Within PET-OMat-S (machine-learned potential), Zr3Ti2VCu2 [C2] is found to have a lowest zone-center optical phonon frequency (negative if imaginary) of 82.01 cm^-1.